Computed values

| formula | space group | case | method | remark | γ_surf [J/m^2] |
|---|---|---|---|---|---|
| (0 2 1) Ga2AlAsTe3 surface | #8 | - | r2SCAN meta-GGA | may be polar | 0.42 |
| AgMgGaSe3 | Cc | (101) surface | r2SCAN+rVV10 | - | 0.55 |
| (3 3 1) AcOF surface | #216 | - | r2SCAN meta-GGA | - | 0.81 |
| (0 0 1) WGe2 surface | #139 | - | r2SCAN meta-GGA | - | 1.67 |
| (0 1 0) Ca2GeO4 surface | #14 | - | r2SCAN meta-GGA | perhaps lowered by a distortion | 0.93 |
| (1 0 3) Ti6CN2 surface | #136 | - | r2SCAN meta-GGA | - | 2.78 |
| C40 CrSi2 | P6222 | (11-20) surface, no spin | GGA-PBEsol | - | 2.37 |
| InAlSe2 | I4/mcm | (310) surface | r2SCAN meta-GGA | - | 0.24 |
| (1 0 0) double perovskite La2CoIrO6 surface | - | - | r2SCAN meta-GGA | - | 1.37 |
| (1 1 2) HfCoGe surface | #62 | - | r2SCAN meta-GGA | - | 2.05 |
| (0 4 1) HfBi surface | #63 | - | r2SCAN+rVV10 | - | 1.01 |
| (0 2 1) Ba6Ag2Zn surface | #69 | - | r2SCAN meta-GGA | - | 0.43 |
| HfMoO4 | C2/m | (20-1) surface | r2SCAN meta-GGA | - | 0.98 |
| (2 1 1) NdB6 surface | #221 | - | r2SCAN meta-GGA | - | 2.05 |
| (1 3 0) Fe3Al2Si4 surface | #63 | without spin polarization | r2SCAN meta-GGA | - | 2.19 |
| (1 0 2) Ag2CdSiTe4 surface | #82 | - | r2SCAN+rVV10 | - | 0.44 |
| Mn7F16 | R-3 | (02-21) surface | r2SCAN meta-GGA | - | 0.56 |
| TbZrB4 | P6/mmm | (10-12) surface | r2SCAN meta-GGA | - | 2.37 |
| (0 1 3) Hf3As2 surface | #62 | - | r2SCAN meta-GGA | - | 1.44 |
| (1 0 0) LiScSi2O6 surface | #15 | - | r2SCAN meta-GGA | - | 1.15 |
| (10-17) Sc3ZrO surface | #160 | - | r2SCAN meta-GGA | - | 1.31 |
| (1 0 -4) Ca2BiF surface | #14 | - | r2SCAN+rVV10 | - | 0.58 |
| (1 1 2) Sm2Ir2Cu surface | #71 | - | r2SCAN meta-GGA | - | 1.31 |
| (1 1 0) ordered CdTe0.5Se0.25S0.25 surface | #121 | - | r2SCAN+rVV10 | - | 0.41 |
| (0001) Pd2Au3In3 surface | #189 | - | r2SCAN+rVV10 | - | 1.24 |
| CsHg3Bi | I4mm | (100) surface | r2SCAN+rVV10 | - | 0.35 |
| (1 3 0) BaMg5Au3 surface | #63 | - | r2SCAN meta-GGA | - | 0.79 |
| TaNb12Al3 | Pmmm | (010) surface | r2SCAN meta-GGA | - | 2.37 |
| (0 1 0) Ca2TaMoO6 surface | #11 | - | r2SCAN+U | - | 1.37 |
| (2 0 -1) Tl2Te3 surface | #15 | - | r2SCAN+rVV10 | - | 0.37 |
| La2ReO5 | I4/m | (321) surface | r2SCAN+rVV10 | - | 1.22 |
| Li2GeS3 | Cc | (010) surface | r2SCAN+rVV10 | - | 0.59 |